Calculated properties

[r²SCAN] amorphous ternary oxide containing indium and gallium in a mole ratio of 1 to 1, O atom (bonded to 1 In and 2 Ga; 3.43 Å from the defect) at interstitial H (charge -1; as H on metal; nearest metals In at 1.7 Å, Ga at 2.7 Å, In at 2.8 Å, Ga at 2.8 Å and Ga at 3.4 Å) (remark: such values missed their lab check; a learned potential made the glass; usually not the lowest form at this charge): quadrupole coupling C_Q of ¹⁷O = 6.38 MHz, field-gradient asymmetry η = 0.22
[r2SCAN ΔSCF on r2SCAN+rVV10 geometries] adsorbate-free β-Si3N4(0001), C atom (in C6H18N3Si; bonded to 2 H and N, and to Si of the surface) of reacted SiH(NMe2)3 (split into C6H18N3Si (on N and Si) and H (on N)), adsorbed at a surface density of 0.67 × 10¹⁴ per cm² (remark: not checked against measurements; the surface is metastable, as it has a lower form; other products may be lower): core-level C 1s binding-energy shift (relative to C bonded to 3 H and N in gaseous SiH(NMe2)3) = -0.83 eV, initial-state part of the C 1s shift (relative to C bonded to 3 H and N in gaseous SiH(NMe2)3) = 0.83 eV, final-state (screening) part of the C 1s shift (relative to C bonded to 3 H and N in gaseous SiH(NMe2)3) = -1.66 eV
[GGA-PBEsol] supported Zn_3 cluster on θ-TaN(0001) terminated by a complete NH layer at the next N positions, not reacted with the substrate (remark: the same calculation in r2SCAN+rVV10 missed its lab check; an idealized termination): energy of the heaped or upright form less the flat-lying form = 0.20 eV
[rev-vdW-DF2] (111) face of bare silver, ordered monolayer of the thiol C12H23F3S (R-SH → RS* + ½ H2, R = 12,12,12-trifluorododecyl), 3.47 molecules/nm², 1 per cell (remark: this kind of calculation missed its lab check; without the metal adatoms that real thiolates bind): monolayer thickness (from the uncoated surface's top atom to the molecules', not counting H) = 12.5 Å
[r2SCAN+rVV10 on r2SCAN geometries] initially bare W(110), then modified (added F: 14.2 per nm²), recoil ejection of F from the surface, kick along the outward normal to the F atom, which has 2 F-W bonds to the surface and is outermost, 0.85 nm² cell at 0 K (remark: the same calculation in r2SCAN missed its lab check on differences between elements' cohesive energies): frozen-atom removal energy (to take neutral F far away with every atom frozen) = 5.41 eV
[PBEsol on r2SCAN geometries] CW2 in No. 162, C-site Be (Be_C), lowest-energy inequivalent site, rich limits bounded by the elemental phases or spontaneous vacancy formation, competing compounds not considered (remark: not checked against measurements): solution energy (W-rich, Be from bulk Be) = 1.54 eV, solution energy (C-rich, Be from bulk Be) = 1.75 eV
[r2SCAN ΔSCF] amorphous SiO2 sandwiched between TaN(001) electrodes with 4.0 additional O atoms/nm², N atom (bonded to 6 Ta at 2.19 to 2.32 Å; 3.2 Å from the defect's centre; 2.2 Å into the electrode from the electrode's outer plane) at an N vacancy (4.4 Å into the electrode from the electrode's outer plane) in a stack (remark: atoms' shifts narrowly missed their lab check; one small model of the interface): core-level N 1s binding energy (from the Fermi level, calibrated to one measured line) = 397.93 eV, core-level N 1s binding-energy shift (relative to the mean line inside the electrode without the defect) = -0.11 eV
[HISS] A-type La2O3, La-site Fe (Fe_La), N↑ − N↓ equivalent to 7 μB at q = +2 and 6 μB at q = +1 (remark: the host also self-traps holes; such barriers missed their lab check, and real ones can be far lower): classical capture barrier from the configuration-coordinate curves (hole capture at charge +1) = 0.00 eV, Marcus capture barrier (hole capture at charge +1) = 0.00 eV
[rev-vdW-DF2] low-cristobalite SiO2(101) (single-silanol coverage: 4.9 nm⁻²), band of the Si-O stretch of OH bonded to Si (mixed with the bend of OH bonded to Si; motion of the slab's own bonds; 5 modes per cell) at the reacting site after the step Ta-O-H* + HfCl4 → Ta-O-HfCl3* + HCl (earlier: TaCl5 binds at O-H and loses Cl as HCl, then H2O replaces the grafted group's Cl with OH, releasing HCl (four times)), cell covering 1.6 square nanometres (remark: such values missed their lab check in r2SCAN+rVV10; the product may have lower forms): harmonic wavenumber (intensity-weighted mean) = 910 cm-1
[r2SCAN ΔSCF] monoclinic Ga2O3, Be-F pair (Be_Ga–F_O), charge 0, on the Ga site with 4 O at 1.84 to 1.87 Å and the O site with 3 Ga at 1.84 to 1.94 Å, atom: F with 2 Ga at 2.02 Å, 1 Be at 2.31 Å and 1 O at 2.59 Å, part of the defect (remark: such values missed their lab check, which had only other elements): core-level F 1s binding-energy shift (relative to F on O's site at charge +1) = -1.34 eV, initial-state part of the F 1s shift (relative to F on O's site at charge +1) = -1.39 eV, final-state (screening) part of the F 1s shift (relative to F on O's site at charge +1) = 0.05 eV
[PBE0-D3(BJ)//ωB97X-D3(BJ)] gas-phase dissociative electron attachment e⁻ + Pd(MeCp)(allyl) → Pd(allyl)⁻ (rearranged) + MeCp (remark: not checked against measurements): thermochemical threshold energy at 0 K = 2.13 eV
[r²SCAN] O vacancy near the interfaces of HfO2 over SiO2 on Si(001), 2.8 Å from the second SiO2/HfO2 interface, numbered 3, into amorphous HfO2, 4 Hf bonded (remark: one site in one model; shallow levels aren't counted; the defect moves or rebonds away from this site; a lower structure may be missing): stable charge with the Fermi level at the VBM of Si = 2 e, stable charge with the Fermi level at the CBM of Si = 0.00 e
[r2SCAN ΔSCF on r2SCAN+rVV10 geometries] hydroxylated wurtzite ZnO(0001), with 5.6 bridging OH per nm², Al atom (in AlCl2; bonded to 2 Cl, and to 2 O of the surface) of reacted AlCl3 (split into AlCl2 (on O and Zn) and Cl (on Zn)), coverage 0.92 per nm² (remark: not checked against measurements; the slab has an unscreened polarization field; other products may be lower): core-level Al 2p3/2 binding-energy shift (relative to Al bonded to 3 Cl in gaseous AlCl3) = -4.72 eV, initial-state part of the Al 2p3/2 shift (relative to Al bonded to 3 Cl in gaseous AlCl3) = -3.62 eV, final-state (screening) part of the Al 2p3/2 shift (relative to Al bonded to 3 Cl in gaseous AlCl3) = -1.10 eV
[HSE] an O vacancy near the interface of SiO2 on 4H-SiC(1-100), 0.4 Å into the amorphous SiO2 from interface 1, at a site bonded to 2 Si (remark: one site in one model; a metastable level; this method missed its lab check; includes rebonding): vertical level above valence band of 4H-SiC (charge +1 to 0) = 1.32 eV, relaxation energy after the vertical transition (charge +1 to 0) = 1.21 eV, mass-weighted displacement ΔQ between the charge states (+1/0) = 2.5 amu^½ Å
[r²SCAN] amorphous ternary oxide containing gallium and zinc in a mole ratio of 1 to 2, Zn atom (bonded to 4 O at 1.94 to 2.03 Å) (the higher in coupling of 2 such), undefected host, quenched structure no. 5 (remark: such values missed their lab check; a learned potential made the glass): quadrupole coupling C_Q of ⁶⁷Zn = 20.8 MHz, field-gradient asymmetry η = 0.57
[r2SCAN+rVV10] HNMe2 adsorbed on hydroxylated α-Al2O3(0001), with 5.1 terminal OH and 5.1 bridging OH per nm², coverage 0.73 per nm², intact (remark: at best metastable, as a reacted form is lower in r2SCAN+rVV10; a bond of the surface opens): net Bader charge on the adsorbate = 0.03 e, vacuum level shift on adsorption = -1.02 eV
[rev-vdW-DF2] a bilayer of GaSe-type In2SeTe (Te-In-In-Se from the bottom) on GaSe-type In2SeTe (Se-In-In-Te from the bottom) in AbbA BaaB stacking, sites lettered from the bottom, anions in capitals (remark: not checked against measurements; sensitive to the choice of valence shells): interlayer spacing between the facing atomic planes = 3.310 Å
[r²SCAN] Co diffusion along the coincidence interface of Ru(0001) with Si-terminated 3C-SiC(111), 4:3 surface unit cells, twist angle 30°, in-plane strain in SiC of 1.4% and 1.4% (remark: this method missed its lab check; an idealized interface): segregation energy from its most stable site in bulk Ru (negative if bound) = -0.36 eV
[HSE06 on r2SCAN+rVV10 geometries] single layer of SnS-type SnGeSSe with Ge and S in the upper sublayer and Sn and Se in the lower sublayer, with the ferroelectric distortion removed, ferroelectric-phase lattice kept (remark: not checked against measurements): energy relative to the polar form = 586.55 meV per 4-atom cell
[PBEsol on HSE06 geometries] monoclinic ZrO2 in P21/c, Nb on Zr's site next to interstitial F, charge -2, spin 1, about C1 symmetry, nucleus: Nb with 7 O at 2.07 to 2.35 Å, part of the defect and with the most spin (remark: not checked against measurements): quadrupole coupling eQVzz/h of ⁹³Nb = -54.4 MHz
[r²SCAN] amorphous ternary oxide containing gallium and zinc in a mole ratio of 1 to 5, Zn atom (bonded to 4 O; to 5 O without the defect; 3.90 Å from the defect) at an O vacancy (charge 0; the missing O was bonded to 4 Zn; nearest metals Zn at 1.5 Å, Zn at 1.7 Å, Zn at 2.4 Å, Zn at 2.9 Å and Zn at 3.0 Å) (remark: such values missed their lab check; a learned potential made the glass; includes a lasting rearrangement of the glass; the sign means little, as η is near 1): quadrupole coupling C_Q of ⁶⁷Zn = 23.4 MHz, field-gradient asymmetry η = 0.97
[HSE] interstitial H near the Al2O3/In-terminated InAs(001) interface, 2.0 Å into the InAs from interface 2, the lower cation-terminated (001) face of InAs against Al2O3, bonded to 1 As at charge +1, bonded to 1 In at charge -1 (remark: one site in one model; includes a wider rearrangement of the stack; not converged with the cell's size; this method missed its lab check): effective correlation energy U (charge 0) = -1.10 eV
[RPBE//rev-vdW-DF2] SiHCl2–Cl bond-breaking step SiHCl3* → SiHCl2* + Cl* on Si-terminated CoSi2(111) with 1.3 iPr-amd nm⁻² preadsorbed, 1.49 nm² cell, iPr-amd: N,N'-diisopropylacetamidinate (remark: not checked against measurements): reaction energy (each species adsorbed separately) = 0.19 eV
[r2SCAN on HSE06 geometries] ordered Hf0.5Zr0.5O2 in No. 7, Al-W pair (Al_Zr–W_Hf), polar orthorhombic phase, Hf and Zr in alternate (001) planes, charge 0, spin 1/2, about C1 symmetry, nucleus: O with 1 W at 1.97 Å, 1 Hf at 2.19 Å and 1 Zr at 2.26 Å, 1.97 Å from the atom with the most spin: quadrupole coupling eQVzz/h of ¹⁷O = 2.83 MHz, net spin on the atom (in its Voronoi cell) = 0.040 electrons